When the band of the antisymmetric N-H stretch of weakly hydrogen-bonded NH2 bonded to Si (3 modes per cell) at the reacting site before the step N-H* + Ru(EtCp)(dmpd) → N-Ru(EtCp)* + Hdmpd (dmpd = 2,4-dimethylpentadienyl) on β-Si₃N₄(0001) (NH₂: 6.0 nm⁻², NH: 6.0 nm⁻²) (computational cell 1.5 nm² in area) is calculated with r2SCAN+rVV10 (remark: such values missed their lab check in r2SCAN+rVV10; rough for a hydrogen-bonded group), the 0→1 transition wavenumber (Morse oscillator estimate) is 3441 cm⁻¹.